First-principles data

| Compound | Space group | Case | Method | Remark | Result |
|---|---|---|---|---|---|
| five-coordinate site of α-AlF3(01-12) | - | reaction Al(CH3)2* + F* + Al(CH3)3(g) → Al(CH3)3* + AlF(CH3)2(g) at a top Al atom (originally bonded to 5 F), A = 1.92 nm² per surface cell | RPBE//r2SCAN+rVV10 | not checked against measurements; a state may be metastable; includes a rearrangement of the surface | reaction energy of the ligand's uptake 0.51 eV |
| unsupported (011) nanosheet comprising 4 cationic layers of orthorhombic Pca21-ZrO2 | - | polar axis [001], (1×2) surface cell of 76 Å², 1 O²⁻ per cell transferred from the P− to the P+ surface, signs refer to the as-cut polarization | r2SCAN+rVV10 | not checked against measurements; the film left that phase as it relaxed, and what it became depends on the search | cation sublattice layer spacing L1–L2 (L1 at the positive face of the polarization P) 1.026 angstrom; cation sublattice layer spacing L2–L3 (L1 at the positive face of the polarization P) 2.488 angstrom; cation sublattice layer spacing L3–L4 (L1 at the positive face of the polarization P) 1.335 angstrom |
| [Ga(C3H7NO2)(OH)(H2O)4]²⁺(aq) | - | octahedral, singlet, ligand bound by 1 carboxyl O, protonated at amine N; ligand, in any protonation state: β-alaninate | ωB97M-V/SMD//B3LYP-D4 with no outer waters | - | Ga–ligand Wiberg bond order (carboxyl O donor) 0.45; WBO(Ga–OH) 0.61; min. Ga–O(aqua) Wiberg bond order (WBO) 0.36; largest Ga–O(water) Wiberg bond index 0.38 |
| aqueous cleavage of the Ge-S bond of Ge(OH)3-SGeH3 (a cluster model of sulfur-passivated germanium) by HCl | - | 3 additional explicit water molecules, 1 M preassociated etchant, associative pathway | B3LYP-D4/C-PCM | this method missed its lab check | free energy rise between the two structures that determine the ωB97M-V barrier (25 °C) 74.8 kJ/mol |
| EtSH adsorbed on Si(111), with one Cl on each top Si atom | - | coverage 0.87 per nm², intact | rev-vdW-DF2//r2SCAN+rVV10 | not checked against measurements | adsorbate binding energy Eb (more negative = stronger binding) -0.25 eV |
| pristine α-Al2O3(0001) | - | ordered monolayer of the carboxylic acid C12H22O2 (R-COOH → RCOO* + H*, R = undec-10-enyl, H* on a surface anion), 1-molecule cell, 2.56 molecules/nm² | BEEF-vdW on rev-vdW-DF2 geometries | this kind of calculation missed its lab check; such changes were mostly too negative | Φ_coated − Φ_uncoated (step in E_vac at zero band bending) -1.02 eV |
| ZnGaInO4 | P2/m | defect pair of Ga on the Zn site and N replacing O (GaZn–NO), Ga and Zn ordered in rows, charge +1, spin 1/2, on the O site with 2 Ga and 2 Zn at a mean 2.03 Å, about Cs symmetry, nucleus: N with 3 Ga at 1.93 to 1.96 Å, part of the defect and with the most spin | HSE | - | a_iso(¹⁴N) 33.1 MHz; ¹⁴N dipolar HFCC A_dip (A∥ = A_iso + 2A_dip) 39.7 MHz; ¹⁴N NQCC 4.18 MHz; asymmetry parameter η 0.04; local spin population from Voronoi analysis 0.850 electrons; local s-channel spin population (PAW-sphere projection) 0.023 electrons |
| reaction of adsorbed H2O with adsorbed O to form 2 adsorbed OH on aluminum-terminated Al3Ti(110) | - | - | harmonic transition-state theory on RPBE//rev-vdW-DF2 | - | log10 of the forward rate constant in s⁻¹ at 200 °C, per site at unit coverages 10.3; log10 of the forward rate constant in s⁻¹ at 300 °C, per site at unit coverages 10.5; log10 of the forward rate constant in s⁻¹ at 400 °C, per site at unit coverages 10.7; log10 kb (s⁻¹ per site, unit coverages) at 300 °C 8.9 |
| RuAl | Pm-3m | H migration by the interstitial mechanism | RPBE on rescaled r2SCAN geometries | not checked against measurements | 3D migration energy barrier Em without zero-point correction 0.19 eV; 3D diffusion barrier with r2SCAN zero-point correction 0.13 eV |
| tetragonal P42/nmc Hf0.5Zr0.5O2 | - | relaxed lattice parameters and positions (zero stress), one Hf16Zr16O64 SQS, no configurational averaging | HSE | the same calculation in r2SCAN+rVV10 missed its lab check; functionals disagree widely | mean static dielectric constant at fixed strain 62.9; ε_min^S (static, smallest principal value) 17.8; intermediate principal low-frequency dielectric constant at constant strain, ionic plus electronic 85.1; maximum principal value of the clamped static dielectric tensor (constant strain) 85.8 |
| Ir | Fm-3m | isolated [111] nanowire with a diameter of 0.92 nm, made, 31 atoms in one repeat length | r²SCAN | a lower magnetic state may have been missed; magnetic here, unlike the bulk, perhaps spuriously; functionals differ widely on its moments | largest local magnetic moment on any atom 0.67 Bohr magnetons; lowest site magnetic moment (largest moment taken as positive) -0.19 Bohr magnetons; net total of the atom-resolved magnetic moments (31-atom cell) 8.03 Bohr magnetons |
| wurtzite GaN with Zn on 8.33% of the cation sites and Nb on 4.17% of the cation sites | - | stress-free, one quasi-random Ga42Zn4Nb2N48 cell | r²SCAN | not checked against measurements | piezoelectric coupling coefficient kt^2 1.7 % |
| the reaction SiH2Br* → SiHBr* + H* on Mo(321) | - | - | rev-vdW-DF2 | the saddle has no imaginary mode on a rigid slab | TS Si···H distance (bond cleavage) 1.66 angstrom; net adsorbate charge at the transition state from Bader analysis -0.67 e; E_ZPE(TS) − E_ZPE(IS) -0.01 eV |
| Ni monomer on Ni(110) | - | - | r2SCAN+rVV10 | this method missed its lab check on metal adatoms | Eb of the adatom relative to the free atom (negative = bound) -4.171 eV |
| Ru(0001)-(2×2) with 0.25 ML of O in hcp sites | - | Si atom (in Cl2Si; bonded to 2 Cl, and to O and Ru of the surface) of reacted SiHCl3 (split into Cl2Si (on O and Ru), H (on Ru) and Cl (on Ru)), coverage = 0.99/nm2 | PBEsol ΔSCF on r2SCAN+rVV10 geometries | its lab check passed, but had no case like this; other products may be lower | binding energy Eb of the silicon 2p3/2 level with respect to the Fermi energy after calibration to one experimental line 100.65 eV |
| fluorinated silica glass (SiOF) at 7 at.% F (simulated as Si36F8O68) | - | one H2O molecule | PBE0-D3(BJ) on r2SCAN+rVV10 geometries | not checked against measurements; the glass is a bond-switching model; in some cells one of the path's saddles is unconfirmed, so the barrier may be too low | median permeation barrier over 5 cells (highest point on the lowest-barrier path through the glass, relative to the free gas) 0.06 eV; activation energy for diffusion, from the most stable site to the top of the easiest path through the glass (median of 5 cells) 0.48 eV |
| gas-phase reaction Se(NMe2)2 + H2O → Se(NMe2)(OH) + HNMe2 | - | - | ωB97M-V | - | magnitude of the imaginary vibrational frequency at the first-order saddle point 156 cm^-1; O···H separation in the TS structure for the bond undergoing scission 2.111 angstrom; Se···N separation in the TS structure for the bond undergoing scission 2.302 angstrom; TS N-H bond distance (bond being made) 1.020 angstrom; TS Se-O bond distance (bond being made) 2.065 angstrom |
| the aqueous cleavage of the Si-Si bond of SiH(OSiH3)2-SiH3 (a cluster model of silicon's native oxide) by HF2⁻ | - | 3 further explicit waters, etchant at 1 mol/L, associative path | r2SCAN-D4/SMD//B3LYP-D4 | this method missed its lab check | ΔG of the reactant complex vs. separated reactants (25 °C) 32.8 kJ/mol; Gibbs free energy of the first intermediate (adduct) relative to the separated reactants at 25 °C 30.0 kJ/mol; second-intermediate free energy referenced to the free reactants (bond broken, entering group bonded to the centre, 25 °C) 40.2 kJ/mol; ΔG(TS3, 2 H transfers) vs. separated reactants at 25 °C 44.5 kJ/mol; product-complex free energy at 25 °C, referenced to the free reactants -115.8 kJ/mol |
| elementary step *Al(N(CH3)2)I2 → *Al(N(CH3)2)I + *I on Al3Sc(111) (Al/Sc-terminated) | - | - | rev-vdW-DF2 | - | TS Al···I distance (bond cleavage) 3.47 angstrom; ν_imag of the transition state (magnitude, slab frozen) 31 cm^-1; net adsorbate charge at the transition state from Bader analysis -1.06 e; E_ZPE(TS) − E_ZPE(IS) -0.01 eV |
| CH4 adsorbed on Si-terminated hexagonal MoSi2(10-11) | - | - | detailed balance with unit sticking on optB88-vdW//rev-vdW-DF2 | the same calculation in rev-vdW-DF2 missed its lab check on binding energies | log₁₀ of the desorption rate coefficient in s⁻¹ at 200 °C 10.8; log₁₀ of the desorption rate coefficient in s⁻¹ at 300 °C 11.0; log₁₀ of the desorption rate coefficient in s⁻¹ at 400 °C 11.1 |
| gas-phase reaction W(CH3)6 → W(CH2)(CH3)4 + CH4 | - | - | transition-state theory on PBE0-D3(BJ) with Lindemann falloff | the same calculation in ωB97M-V missed its lab check on main-group rates | log10 k (s⁻¹) at 300 °C in 100 Pa N2 1.0 |
| In-Ga-Zn oxide (amorphous, 3:1:2 metal atomic ratio) | - | O atom (bonded to 1 In and 3 Zn; 3.68 Å from the defect) at interstitial H (charge -1; as H on metal; nearest metals Zn at 1.7 Å, In at 1.9 Å, In at 2.8 Å, Zn at 3.0 Å and Zn at 3.2 Å) | r²SCAN | not checked against measurements; a learned potential made the glass; usually not the lowest form at this charge; includes a lasting rearrangement of the glass; without the cell's charged background, about 0.2 eV higher per unit of positive charge; with the core hole its sign may differ | initial-state contribution to the O 1s binding energy shift from the average over O atoms in the defect-free film -0.66 eV; initial-state chemical shift of the O 1s XPS binding energy from the same atom's defect-free value 0.08 eV |
| OH-covered a-SiO2 with 4.1 OH nm⁻² | - | reaction O-H* + SiHMe(OEt)2 → O-SiHMe(OEt)* + EtOH (first ligand exchange), lateral cell area of 1.45 nm² | r2SCAN+rVV10 | this method missed its lab check on barriers; one patch of a glass that a learned potential made | ΔE‡ (from the adsorbed state) 1.18 eV; TS energy vs. separated reactants -0.07 eV; backward barrier from the adsorbed products 1.18 eV |
| an isolated pair of neutral Cu and Br atoms | - | lowest electronic state found, relative to the separate atoms | scalar-relativistic r2SCAN | not checked against measurements | interaction potential at an internuclear distance of 2 Å -3.334 eV |